Calculated properties

InGaZnO4 (IGZO) (No. 10), Zn-on-Ga antisite defect neighboring a Ga-on-Zn antisite defect (ZnGa–GaZn), Ga and Zn ordered in rows, charge +1, spin 1/2, about C1 symmetry, nucleus: In with 6 O at 2.15 to 2.21 Å, 4.68 Å from the atom with the most spin by r2SCAN on HSE06 geometries => e²Qq/h of ¹¹⁵In 135 MHz, Voronoi spin population of the atom 0.000 electrons
bixbyite indium oxide (No. 206), Na atom occupying an In lattice site (NaIn), charge -1, spin 1/2, on the In site with 6 O at a mean 2.18 Å, about C1 symmetry, nucleus: In with 6 O at 2.12 to 2.22 Å, 2.16 Å from the atom with the most spin by DD-PBE0 on HSE06 geometries (remark: this charge is never the stable one) => e²Qq/h of ¹¹⁵In -95.8 MHz, Voronoi spin population of the atom -0.008 electrons